Computed values

compound; theory; result
substitutional Ga on Si site 4 of plane 3, with 4 Si nearest neighbors, in sample 3 of an amorphous Co₀.₅₀Si₀.₅₀ contact to Si; r2SCAN; "energy left once the dopant is taken out -0.020 eV; volume change left once the dopant is taken out, in size 0.82 Å³"
chemisorbed oxygen on Zn(0001); the mean of r2SCAN and BEEF-vdW; "O adsorption energy at 1/4 ML -1.78 eV; O adsorption energy from 1/4 to 1/2 ML -1.34 eV; O adsorption energy from 1/2 to 1 ML 1.25 eV; change in work function at 1/4 ML 1.45 eV; upright O vibration at 1/4 ML 416 cm⁻¹; energy of swapping the top two layers under oxygen 0.00 eV/atom"
a Σ9(221) grain boundary in Cu; r2SCAN; "boundary energy 0.867 J/m²; excess volume 0.297 Å; specific resistance 0.2539 fΩ m²"
O–Si⁴⁺–O hop of P in a-SiO₂ (model D, site 1, θ(Si–O–Si) = 112°, 124°); PET-MAD (a learned potential); "formation energy relative to the atom in crystalline Si 3.68 eV; migration barrier 0.738 eV"
Pt migration along Si⁴⁺-O-Si⁴⁺ in amorphous SiO₂ (model A, across site 12, Si-O-Si angle 129°); HSE06; "energy change in the hop 0.262 eV; migration barrier 0.87 eV"
substitutional Se on Si site 2 of plane 2, with 4 Si nearest neighbors, in sample 4 of an amorphous Ni₀.₅₀Si₀.₅₀ contact to Si; a tunnelling model on r2SCAN (VASP, relaxed); log10 of the contact resistivity in Ω cm² -9.33
O2 on Pb(111), with oxygen at 3/4 ML; PET-MAD (a learned potential); "O2 dissociation barrier 0.00 eV; O2 dissociative adsorption energy -5.74 eV"
O2 on Pd(111), with oxygen at 1/4 ML; the mean of r2SCAN and BEEF-vdW; "O2 dissociation barrier 0.75 eV; O2 dissociative adsorption energy -0.914 eV; work function before O2 arrives 5.92 eV"
O₂ on Co(0001) with 1/2 ML O*; BEEF-vdW (Quantum ESPRESSO); "O2 dissociation barrier 0.35 eV; O2 dissociative adsorption energy -1.88 eV"
sample 14 of the Si/amorphous Ti₀.₅₀Si₀.₅₀ junction with Si replaced by P at site 4 of the film (neighbour shell of 5 Ti and 3 Si); r2SCAN (VASP, relaxed); "segregation energy from the bulk -0.877 eV; shift of the electron barrier 0.0223 eV; volume added by the dopant -0.194 Å³"
Ga-for-Si substitution in layer 2 of a-Ti₀.₅₀(Si,Ge)0.50/Si₀.₅Ge₀.₅ interface sample 4 (site 1, NN: 3 Ge + 1 Si); a tunnelling model on r2SCAN (VASP, relaxed); log10 of the contact resistivity in Ω cm² -9.16
a Σ17(410) grain boundary in Cu with C in hole 3 and its roomy atom taken out; PET-MAD (a learned potential); "segregation energy per defect -0.0990 eV; boundary energy 1.56 J/m²; excess volume 0.907 Å"